Hf(OEt)4 adsorbed on amorphous SiO2 with 2.1 OSiMe3 and 2.1 OH per nm², coverage 0.69 per nm², intact by RPBE-D3//r²SCAN+rVV10 (remark: not checked against measurements; one small patch, and a learned potential made the glass; counts from the monomer, though the vapour can be largely dimers; the surface is metastable, as it has a lower form) -> E_slab+ads − E_slab − E_ads,free -1.07 eV